Simulation summary

PBEsol predicts that Be1 Cu1 Ir1 Pt1 (P4/nmm) has a ρ$_{calc}$ of 15.94 g/cm^3 and a Fermi-level density of states of 0.79 per eV per atom.
r²SCAN+rVV10 gives lead diiodide (PbI$_2$) (Pnma) a ρ$_{calc}$ of 6.68 g/cm^3, a decomposition energy ΔE$_d$ (compound minus competing phases) of 40 meV per atom and a crystal binding energy relative to isolated atoms of 2.70 eV/atom. Experimentally, PbI2 (P-3m1) has a cohesive energy of 140.5 kcal/mol (298 K). Experimentally, PbI2 (hexagonal, layered, P-3m1) has a density of 6.2 g/cm³.
r²SCAN+rVV10 predicts that Ag1 Na2 Nb1 Se4 (C2) has a calculated minimum direct band gap of 1.19 eV.
r2SCAN gives Ba1 Ga2 Te4 (Cccm) a magnetic moment of 0.00 Bohr magnetons per atom.
r²SCAN with the coupling to phonons gives Al1 Hg1 Zr3 (Cmmm) a r2SCAN Sommerfeld coefficient of 11.64 mJ/(mol K²).
r2SCAN predicts that LiPtGa2 (Fm-3m) has a calculated VBM–CBM gap of 0.00 eV.
rev-vdW-DF2 predicts that Br2 Cl2 Ga1 I1 (P2/c) has an atomic volume of 33.7 Å³/atom.
HSE06 predicts that K1 N3 Si2 (Cmc2$_1$) has a magnetic moment of 0.00 Bohr magnetons per atom.
r²SCAN+rVV10 predicts that Bi3O2S3 (I4/mmm) has a magnetic moment of 0.00 Bohr magnetons per atom.
HSE06 predicts that Br1 Cs2 I3 (C2/m) has a calculated minimum direct band gap of 2.56 eV.
the learned potential PET-MAD, at its own relaxed structure and not DFT's gives LiMgSn (Cmcm) a V$_0$ (MLIP-relaxed structure) of 21.78 Å³/atom, a formation energy ΔE$_f$ with structures relaxed and evaluated by a machine-learned interatomic potential of -0.265 eV/atom and a ML-potential decomposition energy (negative if stable, all structures relaxed with the same potential) of 91 meV per atom.
an optimally tuned hybrid (PBE-based) gives Al2 Ga4 O9 (P$\bar{3}$c1) a tuned fraction of short-range exact exchange of 26.6 % and a spread of the Wannier function used for tuning of 1.19 Å².
r2SCAN predicts that Hg1 Li2 Na6 (P4/nmm) has a magnetic moment of 0.00 Bohr magnetons per atom.
r²SCAN+rVV10 gives Cu1 Ga1 K2 P2 (Ibam) a magnetic moment of 0.00 Bohr magnetons per atom.
PBE gives Mo3 Ti4 Zn1 (Im$\bar{3}$m) an E$_{form}$ of -0.09 eV/atom.
r2SCAN predicts that P2 Rb1 Rh2 (I4/mmm) has a magnetic moment of 0.00 Bohr magnetons per atom.
r²SCAN+rVV10 predicts that As1 Cs1 Zn1 (Cmcm) has a ρ$_{calc}$ of 4.22 g/cm^3 and a crystal binding energy relative to isolated atoms of 2.29 eV/atom.
r2SCAN predicts that Be1 Sc2 Tc1 (Fm$\bar{3}$m) has an E$_{form}$ of -0.13 eV/atom.
HSE06 predicts that Br6 Ce1 K2 (P$\bar{3}$1m) has a calculated VBM–CBM gap of 2.58 eV.
r2SCAN gives Na2RuPdAs2 (P4/nmm) a ρ$_{calc}$ of 5.70 g/cm^3, a decomposition energy ΔE$_d$ (compound minus competing phases) of 54 meV per atom, a crystal binding energy relative to isolated atoms of 3.52 eV/atom and a Fermi-level density of states of 0.55 per eV per atom.
r²SCAN+rVV10 gives Ca1 O6 Sr1 Ti2 (Ama2) (non-spin-polarized) a calculated VBM–CBM gap of 2.52 eV.
HSE06 predicts that LaAg2GaS4 (I222) has an E$_{form}$ of -1.05 eV/atom.
r2SCAN predicts that B6 Ho2 Li1 Ni2 (Cmmm) (remark: 4f levels left out) has a calculated VBM–CBM gap of 0.00 eV.
PBEsol predicts that Ga1 Tc3 Th2 (R$\bar{3}$m) has a magnetic moment of 0.00 Bohr magnetons per atom.